First-principles data

Within r²SCAN, the point defect Se<sub>P</sub> in tetragonal ordered In<sub>0.5</sub>Al<sub>0.5</sub>P (space group P-4m2) is found to have a Bader charge on Se for defect charge state q = +1 of -1.24 e.

the gas-phase reaction Al(C<sub>2</sub>H<sub>5</sub>)<sub>3</sub> + HBr → Al(C<sub>2</sub>H<sub>5</sub>)<sub>2</sub>Br + C<sub>2</sub>H<sub>6</sub> was studied in ωB97X-D3(BJ), where its ΔS of reaction at 1 bar and 298 K equals 1.4 J/(mol K) and its ZPE contribution to the enthalpy of reaction equals 15.6 kJ/mol.

Mg on In's site next to interstitial F in bixbyite In2O3 (space group Ia-3) (charge -1, spin 1/2, on the In site with 6 O at a mean 2.18 Å, about C1 symmetry, nucleus: In with 6 O at 2.12 to 2.25 Å, 3.52 Å from the atom with the most spin) was studied in DD-PBE0 on HSE06 geometries (remark: a lower, rearranged state exists; the isotropic part lacks core polarization), where its indium-115 isotropic HFC constant equals -14.2 MHz and its ¹¹⁵In dipolar hyperfine coupling T (A∥ = A<sub>iso</sub> + 2T) equals 0.42 MHz.

the reaction CH3CH2OH* → CH2CH2OH* + H* on Ir(111) precovered with 2.5 Me-amd per nm² (1.61 nm² cell, Me-amd: N,N'-dimethylacetamidinate) was studied in rev-vdW-DF2 (remark: this method missed its lab check on clean surfaces' barriers; any barrier to entering the layer is left out), where its transition-state level on the energy profile, with the gas-phase reactant as zero equals 0.24 eV.

An In atom (neighbours O at 2.06, 2.12, 2.16, 2.29 and 2.38 Å; H at 1.87 Å; nearest metal In at 3.23 Å; 1.87 Å from the defect) at an O vacancy holding one H (charge +1; as H on metal; the missing O was bonded to 4 In; nearest metals In at 1.9 Å, In at 2.1 Å, In at 2.4 Å, In at 2.6 Å and In at 3.3 Å) in amorphous oxide of In and Zn in the atomic ratio 2:1 was studied in r²SCAN (remark: such values missed their lab check, which had only other elements; a learned potential made the glass), where its C_Q(¹¹⁵In) equals -216 MHz and its electric field gradient asymmetry parameter equals 0.43.

V migration by the vacancy mechanism in Ti3SiC2 (space group P63/mmc) (on Si's site, paired with a vacancy of Si) was studied in RPBE on r2SCAN geometries (remark: the same calculation in r2SCAN missed its lab check; diffusion in real samples may be far faster), where its Q with thermal equilibrium vacancies (relative to bulk Si) equals 2.93 eV.

Within ωB97X-D3(BJ), the product complex of the gas-phase reaction Al(CH3CH(CH3)O)(CH3)2 + Si(OH)3(Si(OH)3) → Al(CH3CH(CH3)O)(Si(OH)3)(CH3) + Si(OH)3(CH3) (singlet; second reactant: a molecular model of an oxygen vacancy, which is an Si-Si bond; surface modeled: silica) is found to have a d(Al–C) for the bond broken by the reaction of 4.71 Å, a Mayer bond index of the Al-C bond that the reaction cleaves of 0.00, a length of the Si-Si bond cleaved in the reaction of 3.70 Å, a Mayer bond index of the scissile Si–Si bond of 0.00, a r(Al–Si) for the bond made in the reaction of 2.47 Å and a Mayer bond order for the aluminum–silicon bond established in the course of the reaction of 0.84.

A surface Si atom (bonded to 3 Si, and to F of the adsorbate; 2.9 Å below the adsorbate-free surface's top heavy atom) beside reacted SF4 (split into F2S (with no bond to the surface) and 2 × F (on Si)) on Si(100)-(2×1) with every dimer capped by one OH and one H, the OH groups aligned on one side of the row (coverage = 0.85/nm2) was studied in r2SCAN+rVV10 (remark: the surface is metastable, as it has a lower form; other products may be lower), where its d<sub>min</sub>(Si–Si) equals 2.33 Å, its maximum Si–Si bond length equals 2.36 Å and its distance from surface Si to the bonded F atom of the adsorbate equals 1.63 Å.

Within ωB97M-V/SMD//B3LYP-D4, the second intermediate in the aqueous cleavage of the Si-O bond of Si(OH)2-O in the ring Si(OH)2O(SiH2O)3 (a cluster model of SiO2) by HF2⁻ with NH4⁺ (3 further explicit waters, etchant at 1 mol/L, its parts already together, associative path; at this point: adduct) is found to have a Wiberg bond order (WBO) of the silicon–oxygen bond to the leaving group of 0.32, an intrinsic atomic orbital (IAO) charge on the Si center of 1.92 e, an intrinsic atomic orbital (IAO) charge of the departing oxygen of -0.88 e and a Wiberg index of the Si–F bond just formed of 0.53.

Within r2SCAN+rVV10 on rev-vdW-DF2 geometries, an ordered monolayer of the phosphonic acid C11H25O3P (R-PO(OH)2 → RPO3H* + H*, R = undecyl, H* on a surface anion) on bare w-ZnO(10-10) (2-molecule cell, 2.39 molecules/nm²) (remark: this kind of calculation missed its lab check; such changes were mostly too negative; protons moved, so the layer isn't quite the equation's product) is found to have a change in work function after coating, taken as the vacuum-level step with band bending neglected of -0.06 eV.

The reaction H(surface) + HCl(g) → Cl(surface) + H2(g) on 4H-SiC(000-1) with a full H monolayer on the surface C atoms, after 12.2 nm⁻² of the H have been replaced by Cl (in-plane supercell area: 0.98 nm2) was studied in r2SCAN+rVV10 (remark: this method missed its lab check on metals; a rebuilt layer, which a real surface needn't reach; on the hexagonally stacked one of this polytype's two terraces), where its integral reaction energy at this coverage, averaged from zero coverage equals 0.73 eV and its mean differential reaction energy over the coverage step from 9.2 per nm² to this coverage equals 0.06 eV.

Within BEEF-vdW on rev-vdW-DF2 geometries, an ordered monolayer of the carboxylic acid C19H38O2 (R-COOH → RCOO* + H*, R = octadecyl, H* on a surface anion) on bare rutile GeO<sub>2</sub>(110) (1-molecule cell, 2.8 molecules/nm²) (remark: not checked against measurements; sensitive to the slab's thickness) is found to have a per-molecule reaction energy ΔE<sub>r</sub> (from the uncoated surface and gaseous reactant, ΔE<sub>r</sub> < 0 favorable) of -2.63 eV.

Within r2SCAN + a Boltzmann size-effect model, orthorhombic intermetallic CaAg<sub>2</sub> (space group Imma) (single-crystalline, (010) top surface, I ∥ [100], specularity parameter p = 0 at all surfaces) (remark: not checked against measurements; its bulk resistivity comes from a calculation that missed its lab check) is found to have a square-wire resistivity at 295 K and 5 nm linewidth of 23.7 uOhm cm, a square-wire resistivity at 295 K and 10 nm linewidth of 14.8 uOhm cm and a square-wire resistivity at 295 K and 20 nm linewidth of 10.2 uOhm cm.

An O atom (neighbours Zn at 1.91 Å (which has 4 O), Zn at 1.93 Å (4 O), Zn at 1.96 Å (4 O); 3.11 Å from the defect) at an O vacancy (charge +2; the missing O was bonded to 2 In and 2 Zn; nearest metals Zn at 1.8 Å, In at 2.6 Å, Zn at 2.6 Å, In at 2.7 Å and In at 3.4 Å) in amorphous oxide with a metal composition of In:Ga:Zn = 2:1:3 (smeared by 1 eV, energy axis anchored to the peak position measured for ZnO) was studied in LAK with a full core hole on r2SCAN geometries (remark: such values missed their lab check; a learned potential made the glass; includes a lasting rearrangement of the glass), where its O K-edge absorption threshold (taken at a cross-section of 0.25 Mb) equals 531.33 eV, its intensity-weighted mean energy of the O K-edge absorption (528–548 eV) equals 538.47 eV, its O K-edge XAS peak position (1st of 3 peaks) equals 533.2 eV, its O K-edge NEXAFS peak energy (2nd peak out of 3) equals 536.0 eV and its energy of the 3rd of 3 absorption maxima at the oxygen K edge equals 543.0 eV.

Within HSE06+D3(BJ), a near-interface V_S–N defect in an a-HfO<sub>2</sub>/ML WS<sub>2</sub> stack (located in the single layer of WS<sub>2</sub>, 1.5 Å off interface #1) (remark: one site in one model; not checked against measurements) is found to have a binding energy of N relative to a free N atom (positive if bound), charge state 0 before and after binding of 6.27 eV, a binding energy of N relative to a free N atom (positive if bound), charge state -1 before and after binding of 7.19 eV, an energy to remove the bound N as a free atom, with E<sub>F</sub> at the VBM of monolayer WS<sub>2</sub> of 6.31 eV, an E<sub>b</sub> relative to an isolated N atom (positive if bound), E<sub>F</sub> at midgap of monolayer WS<sub>2</sub> of 6.69 eV and a binding energy (positive if bound) relative to a free N atom, Fermi level at the CBM of monolayer WS<sub>2</sub> of 7.19 eV.

Within HISS, substitutional Zr on the Si site near the interface of orthorhombic Hf<sub>0.5</sub>Zr<sub>0.5</sub>O<sub>2</sub>(100) on amorphous SiO<sub>2</sub> (4-coordinated site (all O) in amorphous SiO<sub>2</sub>, 1.1 Å away from interface 1) (remark: one site in one model; the same calculation in HSE06 missed its lab check) is found to have a U_eff (q = 0) of 4.95 eV.

Within PBEsol ΔSCF on HSE06 geometries, a Ge atom (bonded to 1 O at 1.80 Å and 2 Ge at 2.59 to 2.62 Å; 0.0 Å from the defect's centre; 0.3 Å into the Ge from the interface) at a Ge dangling bond (backed by two Ge and one O) (charge -1; 0.3 Å into the Ge from the interface) in a stack of GeO<sub>2</sub>/Ge(001) stack (remark: atoms' shifts narrowly missed their lab check; one small model of the interface) is found to have a XPS binding-energy shift of Ge 2p from the same atom's defect-free value of -0.85 eV, a ΔE<sub>B</sub>^initial(Ge 2p) vs. the same atom without the defect of -0.79 eV and a final-state term of ΔE<sub>B</sub>(Ge 2p) relative to the same atom in the defect-free model of -0.06 eV.

a 4-atom cobalt nucleus on the clean AlN(10-10) surface (most stable structure located, not reacted with the substrate) was studied in r2SCAN+rVV10 (remark: this method missed its lab check; the reference is hcp Co, though this method puts fcc lower), where its E<sub>f</sub>/atom, referenced to the bulk metal equals 1.47 eV.

Within ωB97X-D3(BJ), the oxidative addition reaction Cu(acac)(g) + CH<sub>3</sub>CH<sub>2</sub>I(g) → Cu(C<sub>2</sub>H<sub>5</sub>)(acac)I(g) (acac: acetylacetonate) is found to have a ΔS‡(298 K, 1 bar) relative to separated reactants on the singlet surface of -165.4 J/(mol K) and a zero-point energy correction to the activation enthalpy from separated reactants (singlet pathway) of -0.3 kJ/mol.

Within HSE, an N atom (bonded to 3 Si at 1.69 to 1.75 Å; 4.0 Å from the defect's centre; 0.4 Å into the amorphous Si4O5N2 from the interface) at a regular Si-Si bond with added 2 H (charge 0; 1.0 Å into the Si from the interface) in a stack of Si<sub>4</sub>O<sub>5</sub>N<sub>2</sub>/Si(001) stack (remark: one small model of the interface; a bond of the stack has broken) is found to have a ground-state intrinsic atomic orbital charge q<sub>IAO</sub> of N of -1.15 e.

Within rev-vdW-DF2, the reaction Si2H6* + Cl* → SiH3SiH2* + HCl* on Si-terminated tetragonal MoSi2(112) precovered with 8.1 Cl per nm² (1.24 nm² cell) (remark: this method missed its lab check on clean surfaces' barriers; the surface itself rearranges; the layer has a lower arrangement that the search missed; the barrier may be too high, as the path starts above the reactants' lowest state; the layer rearranges into a higher form than its reference, and a lower one may exist; may include a further rebuilding of the surface) is found to have an E<sub>TS</sub> − E<sub>IS</sub>, with the reactants adsorbed separately as the initial state of 1.89 eV.

Fe_Zr defect in a free-standing 1T-ZrSe<sub>2</sub> monolayer was studied in r2SCAN+rVV10 (remark: depends on the cell's size; a lower bound, as the guest's own compounds aren't counted; not checked against measurements), where its E<sub>f</sub> (q = 0, Zr-rich, μ_Fe = μ(bcc Fe)) equals 4.79 eV and its E<sub>f</sub> (q = 0, Se-rich, μ_Fe = μ(bcc Fe)) equals 0.30 eV.

The band of the umbrella of CH3 bonded to Si (3 modes per cell) at the reacting site after the step O-H* + SiMe3(NMe2) → O-SiMe3* + HNMe2 on amorphous HfO<sub>2</sub> with 6.7 OH/nm² (slab model with a cell area of 1.2 nm²) was studied in r2SCAN+rVV10 (remark: such values missed their lab check in r2SCAN+rVV10; one small patch, and a learned potential made the glass; the product may have lower forms), where its intensity-weighted band centre (harmonic) equals 1259 1/cm and its harmonic vibrational frequency upon H-to-D isotopic substitution equals 1001 1/cm.

Ta(NMe2)5 adsorbed on fluorinated rutile TiO2(110), with 5.2 terminal F and 5.2 bridging F per nm² (molecular adsorption, coverage 0.87 nm⁻²) was studied in rev-vdW-DF2//r2SCAN+rVV10 (remark: not checked against measurements; its spin isn't that in which it was relaxed; the gap nearly closes, so it's sensitive to the cell and method; depends on the slab's thickness; the surface is metastable, as it has a lower form; at best metastable, as a reacted form is lower in r2SCAN+rVV10), where its binding energy to the surface (negative if bound) equals -1.48 eV.